SiO2 on Si(001), Si atom (bonded to 3 O at 1.60 to 1.62 Å and 1 Br at 2.20 Å; bonded to the added Br; 3.2 Å into the amorphous SiO2 from the interface) at a Si dangling bond (backed by three O) with added Br (charge 0; 2.9 Å into the amorphous SiO2 from the interface) in a stack by HSE06 (remark: one small model of the interface) -> Si IAO charge (ground state) 1.61 e
SiO<sub>2</sub>/GaN (polar faces), added Si atom (bonded to 3 N at 1.77 to 1.81 Å; 0.8 Å into the GaN from the interface at the Ga face (0001) of GaN) at a Ga dangling bond (backed by three N) with Si in place of the Ga (charge +1; spin moment 1 μB; 0.8 Å into the GaN from the interface at the Ga face (0001) of GaN) in a stack by HSE06 (remark: one small model of the interface) -> Si IAO charge (ground state) 1.11 e
(001)Si/HfO<sub>2</sub> structure, Si atom (bonded to 1 O at 1.67 Å and 2 Si at 2.36 Å; 0.0 Å from the defect's centre; 0.5 Å into the Si from the interface) at a Si dangling bond (backed by two Si and one O) (charge 0; spin moment 1 μB; 0.5 Å into the Si from the interface) in a stack by HSE06 (remark: one small model of the interface) -> Si IAO charge (ground state) 0.51 e
pseudomorphic Si<sub>0.5</sub>Ge<sub>0.5</sub> layer on the Si(001) substrate, Si atom (bonded to 2 Si at 2.36 to 2.50 Å and 1 Ge at 2.40 Å; 2.0 Å from the defect's centre; 3.5 Å into the Si0.5Ge0.5 from the interface) at a Si vacancy (charge 0; 4.9 Å into the Si0.5Ge0.5 from the interface) in a stack by HSE06 (remark: one small model of the interface) -> Si IAO charge (ground state) 0.01 e